Relaxed structures from a DFT study of CH2OH adsorbed on Al-terminated Ni2Al3(10-11)

They can include metastable forms and reference structures, such as a clean host or a free molecule. Learned potentials proposed many of the starting structures, and made any amorphous part.

A slab (Al60CH3Ni30O), relaxed in rev-vdW-DF2 with the first 50 atoms held:
95
Lattice="11.7163 0 0 -5.5533 10.3166 0 0 0 25" pbc="T T F"
Al 5.361 1.13 6
Al 1.908 3.193 6
Al -1.546 5.256 6
Al 6.716 7.32 6
Al 3.262 9.383 6
Al 2.685 0.572 6.107
Al 8.154 1.882 6.054
Al -0.769 2.635 6.107
Al 4.7 3.946 6.054
Al 7.493 4.698 6.107
Al 1.246 6.009 6.054
Al 4.039 6.762 6.107
Al -2.208 8.072 6.054
Al 0.585 8.825 6.107
Al 6.055 10.136 6.054
Ni 9.837 0.777 7.418
Ni 6.383 2.841 7.418
Ni 2.929 4.904 7.418
Ni -0.524 6.967 7.418
Ni -3.978 9.031 7.418
Ni 7.162 0.221 7.528
Ni 3.708 2.284 7.528
Ni 0.254 4.348 7.528
Ni -3.2 6.411 7.528
Ni 5.063 8.474 7.528
Al 2.598 0.427 8.839
Al -0.856 2.49 8.839
Al 7.407 4.553 8.839
Al 3.953 6.617 8.839
Al 0.499 8.68 8.839
Al 5.391 1.179 8.892
Al 8.184 1.932 8.946
Al 1.937 3.243 8.892
Al 4.73 3.995 8.946
Al -1.517 5.306 8.892
Al 1.276 6.059 8.946
Al 6.746 7.369 8.892
Al -2.178 8.122 8.946
Al 3.292 9.433 8.892
Al 6.085 10.185 8.946
Ni 7.074 0.074 10.257
Ni 3.62 2.138 10.257
Ni 0.166 4.201 10.257
Ni -3.287 6.264 10.257
Ni 4.975 8.328 10.257
Ni 0.945 1.582 10.366
Ni 9.207 3.645 10.366
Ni 5.753 5.708 10.366
Ni 2.299 7.771 10.366
Ni -1.155 9.835 10.366
Al 8.118 1.8 11.635
Al 1.191 5.938 11.638
Al 6.018 10.056 11.634
Al 5.436 1.222 11.736
Al -0.837 2.503 11.716
Al 4.644 3.858 11.65
Al 7.431 4.588 11.722
Al 3.958 6.634 11.705
Al 6.763 7.42 11.74
Al -2.266 7.979 11.67
Al 0.506 8.697 11.711
Al 2.622 0.48 11.761
Al 1.948 3.298 11.764
Al -1.486 5.345 11.77
Al 3.319 9.47 11.776
Ni 6.433 2.925 13.239
Ni 9.095 3.46 13.209
Ni 5.644 5.519 13.189
Ni 2.183 7.576 13.219
Ni -3.915 9.087 13.222
Ni -1.28 9.668 13.185
Ni 9.891 0.863 13.277
Ni 0.841 1.375 13.253
Ni 2.98 4.991 13.267
Ni -0.493 7.063 13.294
Al 5.295 1.147 14.4
Al 7.961 1.584 14.397
Al -0.694 2.764 14.447
Al 1.034 5.66 14.385
Al 4.113 6.854 14.443
Al 6.781 7.26 14.412
Al 0.622 8.931 14.439
Al 5.88 9.789 14.369
Al 1.971 3.123 14.454
Al 4.562 3.705 14.451
Al 7.495 4.708 14.506
Al -1.642 5.298 14.467
Al 3.243 9.365 14.485
Al -2.305 7.931 14.578
Al 2.643 0.5 14.673
O -2.279 8.629 16.406
C -2.839 10.02 16.568
H -3.835 9.912 17.027
H -2.526 8.047 17.149
H 3.384 0.213 17.276

A slab (Al60CH3Ni30O), relaxed in rev-vdW-DF2 with the first 50 atoms held:
95
Lattice="11.7163 0 0 -5.5533 10.3166 0 0 0 25" pbc="T T F"
Al 5.361 1.13 6
Al 1.908 3.193 6
Al -1.546 5.256 6
Al 6.716 7.32 6
Al 3.262 9.383 6
Al 2.685 0.572 6.107
Al 8.154 1.882 6.054
Al -0.769 2.635 6.107
Al 4.7 3.946 6.054
Al 7.493 4.698 6.107
Al 1.246 6.009 6.054
Al 4.039 6.762 6.107
Al -2.208 8.072 6.054
Al 0.585 8.825 6.107
Al 6.055 10.136 6.054
Ni 9.837 0.777 7.418
Ni 6.383 2.841 7.418
Ni 2.929 4.904 7.418
Ni -0.524 6.967 7.418
Ni -3.978 9.031 7.418
Ni 7.162 0.221 7.528
Ni 3.708 2.284 7.528
Ni 0.254 4.348 7.528
Ni -3.2 6.411 7.528
Ni 5.063 8.474 7.528
Al 2.598 0.427 8.839
Al -0.856 2.49 8.839
Al 7.407 4.553 8.839
Al 3.953 6.617 8.839
Al 0.499 8.68 8.839
Al 5.391 1.179 8.892
Al 8.184 1.932 8.946
Al 1.937 3.243 8.892
Al 4.73 3.995 8.946
Al -1.517 5.306 8.892
Al 1.276 6.059 8.946
Al 6.746 7.369 8.892
Al -2.178 8.122 8.946
Al 3.292 9.433 8.892
Al 6.085 10.185 8.946
Ni 7.074 0.074 10.257
Ni 3.62 2.138 10.257
Ni 0.166 4.201 10.257
Ni -3.287 6.264 10.257
Ni 4.975 8.328 10.257
Ni 0.945 1.582 10.366
Ni 9.207 3.645 10.366
Ni 5.753 5.708 10.366
Ni 2.299 7.771 10.366
Ni -1.155 9.835 10.366
Al 8.103 1.803 11.633
Al 4.654 3.861 11.64
Al 1.198 5.923 11.646
Al -2.253 7.987 11.641
Al 5.997 10.06 11.622
Al 2.614 0.452 11.696
Al -0.844 2.518 11.714
Al 3.974 6.634 11.722
Al 6.763 7.428 11.742
Al 0.512 8.696 11.718
Al 5.412 1.216 11.764
Al 1.963 3.281 11.771
Al 7.43 4.603 11.759
Al -1.484 5.344 11.778
Al 3.309 9.467 11.765
Ni 9.888 0.834 13.236
Ni 0.827 1.393 13.182
Ni 6.422 2.9 13.247
Ni 9.091 3.483 13.21
Ni 5.647 5.498 13.244
Ni 2.2 7.58 13.198
Ni -3.93 9.138 13.212
Ni -1.267 9.648 13.202
Ni 2.969 4.98 13.268
Ni -0.484 7.041 13.287
Al 2.722 0.652 14.444
Al 8.005 1.596 14.388
Al 4.508 3.633 14.407
Al 1.079 5.744 14.423
Al 6.76 7.277 14.417
Al -2.394 7.813 14.4
Al 5.889 9.823 14.388
Al 5.363 1.091 14.464
Al -0.761 2.656 14.461
Al 1.85 3.18 14.483
Al -1.574 5.238 14.541
Al 4.098 6.819 14.48
Al 0.621 8.868 14.473
Al 3.251 9.351 14.471
Al 7.433 4.614 14.627
O -2.164 5.131 16.449
C 8.134 4.624 16.552
H 8.191 3.607 16.975
H -1.576 4.623 17.044
H 7.629 5.282 17.273
